DFT results

When Sn2ZrTiO6 in Amm2 is calculated with RPBE, the electron effective mass m* is 0.34 m₀.